Computed values

Task: estimate the PBEsol result for As2Na4Sr [R-3m].
Answer: volume 25.2 Å³ per atom

Q: What does MVS give for CdMgSe2 [Cmc21]?
A: The theoretical smallest direct gap is 1.947 eV.

Task: estimate the HSE06 result for AsLiNP [I212121] (remark: doubtful: it includes the strain energy of another functional's geometry).
Answer: formation energy -0.35 eV per atom

Q: What does HSE06 give for Co6Fe3Ni2Pd4 [Cm] (Cm-type order, 33% pairs of dissimilar atoms)?
A: The net magnetic moment is 1.61 μB per atom.

Q: What does HSE03+SOC give for FeHf3Sb2Zr3 [P-62m]?
A: The theoretical band gap is 0.00 eV.

Task: estimate the PET-OMat-S (machine-learned potential) result for Ba2HgPt3Sn4 [P-4m2].
Answer: formation energy -0.68 eV per atom

Task: estimate the r2SCAN result for GaInO3 [P61].
Answer: density 4.869 g/cm³, mean distance to the nearest neighbour 1.887 Å, lattice constant a 6.008 Å, lattice constant c 15.22 Å and mean distance from the O site to its 3 nearest neighbours 2.009 Å

Task: estimate the HISS result for AuPd2V [R-3m].
Answer: theoretical band gap 0.00 eV

Task: estimate the r2SCAN result for Al4La2MgZn3 [P-4m2].
Answer: bulk modulus 70 GPa

Task: estimate the r2SCAN result for NbV3Mo2Si2 [Pmm2] (+1% uniaxial strain along [010]).
Answer: theoretical band gap 0.00 eV

Task: estimate the LAK result for Cr4LaSe8 [R-3m] (ferromagnetic order).
Answer: density of states within about 0.4 eV of the Fermi level 0.269 states/eV per atom, spin polarisation near the Fermi level 76.29 % and largest spin moment on one atom 3.124 μB

Q: What does PBEsol give for Gd3Si7 [Cmmm]?
A: The density of states within about 0.2 eV of the Fermi level is 0.321 states/eV per atom, the spin polarisation near the Fermi level is -14.65 % and the largest spin moment on one atom is 6.989 μB.

Q: What does LDA give for CoPt2Pd2 [I4/mmm]?
A: The theoretical band gap is 0.00 eV.

Q: What does PBEsol give for Ce2ClNO [P3m1] (P3m1-type order, 50% pairs of dissimilar atoms)?
A: The density of states within about 0.4 eV of the Fermi level is 2.410 states/eV per atom, the spin polarisation near the Fermi level is 72.55 %, the largest spin moment on one atom is 0.871 μB and the energy relative to the P3m1 order with 100% unlike pairs is 1.356 meV/atom.

Task: estimate the HSE06 result for PtSe6Sn2 [C2/m] (biaxially strained by -1% in the (001) plane).
Answer: theoretical smallest direct gap 1.596 eV

Q: What does MS1 give for GeLa2Sn2 [Cmcm]?
A: The density of states within about 0.2 eV of the Fermi level is 0.702 states/eV per atom.